{"compound": "CaZn4Al2", "space_group": "I4/mmm", "system": "Ga substituting for Al, 1 in 8", "method": "r2SCAN+SOC", "near-Fermi-level density of states (DOS, window half-width ≈ 0.4 eV) [states/eV per atom]": 0.369}
{"compound": "hexagonal Ti₂ZnN", "space_group": "P6₃/mmc", "system": "Bi on the Zn site (BiZn), 1 in 8", "method": "HSE06", "near-Fermi-level density of states (DOS, window half-width ≈ 0.4 eV) [states/eV per atom]": 0.323}
{"compound": "FeSi", "space_group": "Pm-3m", "system": "Sn substituting for Si, 1 in 16", "method": "LDA", "near-Fermi-level density of states (DOS, window half-width ≈ 0.4 eV) [states/eV per atom]": 0.533}
{"compound": "monoclinic ScCu₉In₂", "space_group": "C2/m", "system": "neutral Cu-site vacancy (VCu) (site 3 of 3), 36-atom cell", "method": "r2SCAN+rVV10+SOC", "near-Fermi-level density of states (DOS, window half-width ≈ 0.4 eV) [states/eV per atom]": 0.465}
{"compound": "CaAu4Al8Si", "space_group": "P4mm", "method": "r2SCAN-L", "near-Fermi-level density of states (DOS, window half-width ≈ 0.4 eV) [states/eV per atom]": 0.277}
{"compound": "monoclinic Mg₂ScCu₉", "space_group": "C2/m", "system": "neutral Cu-site vacancy (VCu) (site 3 of 3), 36-atom cell", "method": "PBEsol", "near-Fermi-level density of states (DOS, window half-width ≈ 0.4 eV) [states/eV per atom]": 0.468}
{"compound": "hexagonal TiPtAl", "space_group": "P6₃/mmc", "system": "neutral Al antisite on the Ti site (AlTi), 36-atom cell", "method": "HSE06", "near-Fermi-level density of states (DOS, window half-width ≈ 0.4 eV) [states/eV per atom]": 0.472}
{"compound": "ScAuGa", "space_group": "P31m", "system": "Li substituting for Au (next to 6 Ga and 3 Sc), 1 in 9", "method": "r2SCAN", "near-Fermi-level density of states (DOS, window half-width ≈ 0.4 eV) [states/eV per atom]": 0.364}
{"compound": "Hf3Zr2TiN6", "space_group": "P-3m1", "system": "B substituting for N (site 3 of 3), 1 in 24", "method": "HSE06", "near-Fermi-level density of states (DOS, window half-width ≈ 0.4 eV) [states/eV per atom]": 0.272}
{"compound": "orthorhombic La₂Ni₉Si", "space_group": "Cmmm", "system": "neutral Ni-site vacancy (VNi) (site 2 of 4), 36-atom cell", "method": "r2SCAN", "near-Fermi-level density of states (DOS, window half-width ≈ 0.4 eV) [states/eV per atom]": 0.860}
{"compound": "monoclinic Li₄Ba₃Bi₄", "space_group": "C2/m", "system": "neutral Bi-site vacancy (VBi) (6-fold site), 33-atom cell", "method": "PBEsol", "near-Fermi-level density of states (DOS, window half-width ≈ 0.4 eV) [states/eV per atom]": 0.169}
{"compound": "Ti5Au2Al", "space_group": "I4/mmm", "method": "HSE06", "near-Fermi-level density of states (DOS, window half-width ≈ 0.4 eV) [states/eV per atom]": 0.652}
{"compound": "tetragonal Ti₃Pd₅", "space_group": "P4/mmm", "method": "HSE06", "near-Fermi-level density of states (DOS, window half-width ≈ 0.4 eV) [states/eV per atom]": 0.476}
{"compound": "tetragonal MnAu₁₂Ag₃", "space_group": "P4/mmm", "method": "r2SCAN", "remark": "doubtful", "near-Fermi-level density of states (DOS, window half-width ≈ 0.4 eV) [states/eV per atom]": 0.316}
{"compound": "Nb3Se4", "space_group": "P63/m", "method": "GFN1-xTB (tight binding)", "near-Fermi-level density of states (DOS, window half-width ≈ 0.4 eV) [states/eV per atom]": 0.994}
{"compound": "hexagonal Mg₃RhIn₃", "space_group": "P6₃/mmc", "system": "Ga on the In site (GaIn), 1 in 12", "method": "LAK", "near-Fermi-level density of states (DOS, window half-width ≈ 0.4 eV) [states/eV per atom]": 0.344}
{"compound": "Si2C", "space_group": "I-4m2", "system": "neutral Si vacancy (next to 2 C), 54-atom cell", "method": "GFN1-xTB (tight binding)", "near-Fermi-level density of states (DOS, window half-width ≈ 0.4 eV) [states/eV per atom]": 0.127}
{"compound": "tetragonal Mg₂Y", "space_group": "I4₁/amd", "method": "vdW-DF2", "near-Fermi-level density of states (DOS, window half-width ≈ 0.4 eV) [states/eV per atom]": 0.996}
{"compound": "tetragonal Ba₈Sb₅Te", "space_group": "I4̄", "method": "HSE06", "near-Fermi-level density of states (DOS, window half-width ≈ 0.4 eV) [states/eV per atom]": 0.651}
{"compound": "hexagonal WRh₃", "space_group": "P6₃/mmc", "system": "Hf on the W site (HfW), 1 in 6", "method": "MGGAC", "remark": "doubtful: the average over energy may be far from the value at the Fermi level itself, and can even change the other way", "near-Fermi-level density of states (DOS, window half-width ≈ 0.4 eV) [states/eV per atom]": 0.683}
{"compound": "tetragonal TaMoN", "space_group": "P4/nmm", "system": "Se on the N site (SeN), 12.5% Se", "method": "mBEEF", "near-Fermi-level density of states (DOS, window half-width ≈ 0.4 eV) [states/eV per atom]": 0.276}
{"compound": "monoclinic Sr₂Ir₃O₈", "space_group": "C2/m", "method": "vdW-DF-cx", "near-Fermi-level density of states (DOS, window half-width ≈ 0.4 eV) [states/eV per atom]": 0.503, "max. atomic spin moment m_s [Bohr magnetons]": 0.000}
{"compound": "monoclinic MgAu₅Ag₂", "space_group": "C2/m", "system": "neutral Ag antisite on the Mg site (AgMg), 32-atom cell", "method": "LDA", "near-Fermi-level density of states (DOS, window half-width ≈ 0.4 eV) [states/eV per atom]": 0.292}
{"compound": "rhombohedral Ir₂Pd₃", "space_group": "R3̄m", "system": "Pt on the Pd site (PtPd) (next to 3 Ir and 9 Pd), 1 in 21", "method": "r2SCAN", "near-Fermi-level density of states (DOS, window half-width ≈ 0.4 eV) [states/eV per atom]": 1.197}